DFT results

NiAl3 (R-3m), (11-20) surface, 5.7 Å film; DFT (PBE); γ_surf 1.2 J m⁻²
HfTaCN (R3m), neutral antisite C on the N sublattice, 28-atom cell; r2SCAN meta-GGA; DOS near E_F (about ±0.4 eV) 0.262 states/eV per atom
HfO2 (P42/nmc), (100) surface, 3.5 Å film; DFT-LDA; nearest-neighbor distance averaged over all atoms 1.965 Å; slab thickness between the outermost nuclei 1.863 Å; shortest interatomic distance 1.965 Å
Cd3S2Te (P-3m1), (11-20) surface, 6.0 Å film; DFT (PBE); nearest-neighbor distance averaged over all atoms 2.754 Å; slab thickness between the outermost nuclei 4.370 Å; shortest interatomic distance 2.686 Å
4H-SiC; LAK; calculated largest eigenvalue gap in the neighborhood of the Fermi level 3.051 eV; calculated gap between the highest occupied and lowest unoccupied levels 3.051 eV; vs experimental value: band gap = 3.26 eV (4H, 300 K)
AgInSe2 (P3m1), (11-20) surface, 6.4 Å film; DFT-LDA; electron affinity χ 4.8 eV
Sn2Ge2Se5S3, sheet; PBE+D3(BJ) (remark: doubtful); electron affinity χ 5.6 eV
K2TaNbS6 (Pm); DFT (PBEsol); volume 23 Å³/atom
Ti2CO6 (C222); DFT (PBE) (remark: doubtful: the cell and its end members may not have kept one structure); mixing enthalpy with respect to P6222 TiO2 and P6222 CO2 -110.3 meV per atom
Mo2C (Pbcn), W incorporated on the Mo sublattice, 6.25% W; DFT-LDA; cell parameter a 4.687 Å; b-axis length 5.973 Å; unit cell dimension c 5.149 Å; avg. dopant–NN distance (3 neighbors) 2.086 Å; volume change per atom 0.047 %
InBAl2Sb2P2 (Pmm2); DFT (PBEsol); cell parameter a 3.942 Å; b-axis length 8.093 Å; unit cell dimension c 5.725 Å; density ρ 4.410 g cm⁻³; nearest-neighbor distance averaged over all atoms 2.332 Å; mean shortest distance from Sb to any other atom 2.262 Å
oP10-FeB4, (001) surface, 9.0 Å film; DFT (PBE) (remark: doubtful); nearest-neighbor distance averaged over all atoms 1.742 Å; slab thickness between the outermost nuclei 7.325 Å; shortest interatomic distance 1.636 Å
NbMoCN (P3m1); rSCAN; DOS near E_F (about ±0.4 eV) 0.327 states/eV per atom
ordered Sc0.5Al0.5N (P4/mmm); PET-MAD-S 1.6+D3(BJ) (machine-learned potential); volume 10 Å³/atom
In2TeS2 (Imm2); PBEsol+D3; calculated E_gap 0.0 eV
In2AlN3 (P3m1), Ge incorporated on the Al sublattice (site 2 of 2), 1 in 6; DFT (PBEsol); cell parameter a 3.399 Å; unit cell dimension c 16.70 Å; avg. dopant–NN distance (4 neighbors) 1.979 Å; volume change per atom 1.079 %